DFT results

PtTe [R-3m, No. 166] was studied in optB88-vdW, where its density of states within about 0.4 eV of the Fermi level equals 0.460 states/eV per atom.
AcHgO6I [P312, No. 149] was studied in HSE06 hybrid DFT, where its calculated widest gap near the Fermi level equals 3.099 eV and its calculated gap between filled and empty levels equals 3.099 eV.